1. C$_{8}$H$_{10}$CuN$_{4}$O$_{6}$ in P$\bar{1}$: r²SCAN+rVV10 shifted to the HSE06 gap lowest photon energy with direct absorption coefficient α$_{dir}$ ≥ 1 μm⁻¹ 4.29 eV, calculated absorption edge offset above E$_{g}$ 0.96 eV, lowest photon energy with direct absorption coefficient α$_{dir}$ ≥ 10 μm⁻¹ 4.88 eV, α at 589 nm (direct transitions only) 0.00 per μm, ideal solar cell efficiency for a 0.5 μm thick absorber with direct absorption only 0.4 %
2. HfTaMn2 in P4/mmm: DFT (r2SCAN) (remark: metallic, and in good metals electrons carry most of the heat) ratio of bulk to shear moduli (K/G) 2.29, longitudinal sound velocity 4.92 km s⁻¹, transverse sound velocity 2.58 km s⁻¹, Debye sound velocity v$_{D}$ 2.89 km s⁻¹, T$_{Debye}$ 350 K, minimum phonon thermal conductivity 0.93 W m⁻¹ K⁻¹